Calculated properties

Crystal & Case & Method & Remark & Result \\
\hline
a-InGaZnO$_{4}$ obtained at a quenching rate of 3 K ps⁻¹ & O atom (bonded to 1 In, 2 Ga and 1 Zn; 3.78 Å from the defect) at an O vacancy holding two H (charge +2; as one H on metal and a hydroxyl; the missing O was bonded to 3 Ga; nearest metals Ga at 1.6 Å, Ga at 2.1 Å, Ga at 2.7 Å, Ga at 2.9 Å and In at 3.4 Å) & r2SCAN & not checked against measurements; a learned potential made the glass; includes a lasting rearrangement of the glass; without the cell's charged background, about 0.2 eV higher per unit of positive charge; with the core hole its sign may differ & initial-state oxygen 1s core-electron binding energy minus its mean value in the film without defects 0.28 eV; initial-state O 1s core-level shift (CLS) from the same atom's binding energy in the pristine structure -0.12 eV \\
a-InGaZnO (In:Ga:Zn = 2:3:1) & O atom (bonded to 1 In, 1 Ga and 2 Zn; to 1 In, 1 Ga and 1 Zn without the defect; 3.67 Å from the defect) at an O vacancy holding two H (charge 0; as two H on metals; the missing O was bonded to 2 In, 1 Ga and 1 Zn; nearest metals In at 1.8 Å, Ga at 2.1 Å, Zn at 2.4 Å, In at 2.4 Å and In at 3.4 Å) & r2SCAN & not checked against measurements; a learned potential made the glass; with the core hole its sign may differ & initial-state oxygen 1s core-electron binding energy minus its mean value in the film without defects 0.08 eV; initial-state O 1s core-level shift (CLS) from the same atom's binding energy in the pristine structure -0.09 eV \\
amorphous GaZnO_x (Ga/Zn = 5/1) & O atom (bonded to 3 Ga; 3.51 Å from the defect) at interstitial H (charge +1; as a hydroxyl; nearest metals Ga at 2.4 Å, Zn at 2.4 Å, Ga at 2.6 Å, Ga at 3.1 Å and Ga at 3.2 Å) & r2SCAN & not checked against measurements; a learned potential made the glass; without the cell's charged background, about 0.2 eV higher per unit of positive charge; with the core hole its sign may differ & initial-state oxygen 1s core-electron binding energy minus its mean value in the film without defects 0.62 eV; initial-state O 1s core-level shift (CLS) from the same atom's binding energy in the pristine structure 0.09 eV \\
amorphous In-Ga-Zn oxide (In:Ga:Zn = 3:1:1) & O atom (bonded to 3 In and 1 Ga; 3.31 Å from the defect) at interstitial H (charge -1; as H on metal; nearest metals Ga at 1.6 Å, Ga at 2.1 Å, Ga at 3.1 Å, In at 3.2 Å and In at 3.2 Å) & r2SCAN & not checked against measurements; a learned potential made the glass; usually not the lowest form at this charge; without the cell's charged background, about 0.2 eV higher per unit of positive charge; with the core hole its sign may differ & initial-state oxygen 1s core-electron binding energy minus its mean value in the film without defects -0.10 eV; initial-state O 1s core-level shift (CLS) from the same atom's binding energy in the pristine structure -0.13 eV \\
amorphous In-Ga-Zn oxide (In:Ga:Zn = 2:1:3) & O atom (bonded to 1 In, 1 Ga and 1 Zn; 3.79 Å from the defect) at interstitial H (charge -1; as H on metal; nearest metals Ga at 1.7 Å, Zn at 2.0 Å, Zn at 2.4 Å, Zn at 2.8 Å and Zn at 3.2 Å) & r2SCAN & not checked against measurements; a learned potential made the glass; usually not the lowest form at this charge; without the cell's charged background, about 0.2 eV higher per unit of positive charge; with the core hole its sign may differ & initial-state oxygen 1s core-electron binding energy minus its mean value in the film without defects -0.31 eV; initial-state O 1s core-level shift (CLS) from the same atom's binding energy in the pristine structure 0.00 eV \\
a-InGaZnO (In:Ga:Zn = 2:1:2) & O atom (neighbours Zn at 1.91 Å (which has 4 O), In at 2.14 Å (5 O), In at 2.21 Å (6 O), Zn at 2.24 Å (5 O)), undefected host, quenched structure no. 2 & r2SCAN & not checked against measurements; a learned potential made the glass & initial-state oxygen 1s core-electron binding energy minus its mean value in the film without defects -0.40 eV \\
amorphous In-Zn oxide (In:Zn = 2:1) & O atom (bonded to 2 In and 2 Zn; 1.87 Å from the defect) at an O vacancy (charge +2; the missing O was bonded to 1 In and 3 Zn; nearest metals Zn at 2.0 Å, Zn at 2.0 Å, Zn at 2.3 Å, In at 2.7 Å and In at 3.3 Å) & r2SCAN & not checked against measurements; a learned potential made the glass; without the cell's charged background, about 0.2 eV higher per unit of positive charge; with the core hole its sign may differ & initial-state oxygen 1s core-electron binding energy minus its mean value in the film without defects 0.38 eV; initial-state O 1s core-level shift (CLS) from the same atom's binding energy in the pristine structure 0.18 eV \\
amorphous InGaO_x (In/Ga = 1/1) & O atom (bonded to 1 In and 2 Ga; to 2 In and 2 Ga without the defect; 3.39 Å from the defect) at interstitial H (charge +1; as a hydroxyl; nearest metals In at 2.7 Å, In at 2.7 Å, In at 2.7 Å, Ga at 3.0 Å and In at 3.3 Å) & r2SCAN & not checked against measurements; a learned potential made the glass; without the cell's charged background, about 0.2 eV higher per unit of positive charge; with the core hole its sign may differ & initial-state oxygen 1s core-electron binding energy minus its mean value in the film without defects 0.37 eV; initial-state O 1s core-level shift (CLS) from the same atom's binding energy in the pristine structure 0.34 eV \\